Calculated properties

In the lab, MnS2 (Pa-3) shows an ordered moment of 5 μB (for Mn, 4.2 K). When MnS₂ (No. 6) is calculated with rVV10, the maximum local spin moment is 2.444 μ_B.
In experiments on Si3N4 (amorphous), the band gap is 5.0 eV (298 K). We ran DFT-LDA on beta-Si₃N₄ and found that its calculated largest spacing between adjacent energy levels near the Fermi level is 4.005 eV and its calculated E_gap (HOMO-LUMO) is 4.005 eV.
We ran HSE06 hybrid DFT on the Zr_Ti defect in Ti₂CaO₄ (No. 63) (1 of 12 replaced) (remark: doubtful: it includes the strain energy of another functional's geometry) and found that its substitutional energy is -0.13 eV.
We ran r2SCAN meta-GGA on CuCs₅As₂ (No. 166) and found that its length of lattice vector a is 6.235 angstrom, its c-axis lattice parameter is 27.87 angstrom, its calculated density is 4.660 g/cm^3, its nearest-neighbor distance averaged over all atoms is 3.199 angstrom and its shortest interatomic distance is 2.322 angstrom.
When a neutral O interstitial in KTaN2 (I-42d) (32-atom cell) is calculated with r2SCAN meta-GGA, the largest displacement of a host atom is 0.907 angstrom.
We ran r2SCAN meta-GGA on Si substituting for Sn in SrSnGeO5 (C2/c) (1 in 4) and found that its substitutional energy is -2.22 eV.
We ran DFT (PBEsol) on Co₄WTa (No. 186) and found that its average DOS within approximately ±0.4 eV of the Fermi level is 1.453 states/eV per atom, its isotropic shear modulus μ (Hill approximation) is 134.2 GPa, its polycrystalline Young's modulus (Hill) is 349.9 GPa, its single-crystal elastic constant C11 is 516.0 GPa, its single-crystal elastic constant C12 is 199.1 GPa and its single-crystal elastic constant C13 is 181.9 GPa.
We ran DFT (PBEsol) on Al₄ZnIr₅ (No. 123) (remark: without LO-TO splitting) and found that its highest-frequency Γ mode without LO–TO splitting is 445 1/cm.